Calculated properties

When NaNbS2 [P63/mmc] (-1.5% (0001) biaxial strain) is calculated with HSE06@PBE, the theoretical lowest direct band-gap energy E_dir is 1.861 eV.
When SnCO4 [C2] is calculated with MACE-MPA-0+D3(BJ) (machine-learned potential), the lowest optical phonon frequency at Γ (imaginary shown as negative) is 65.33 cm⁻¹.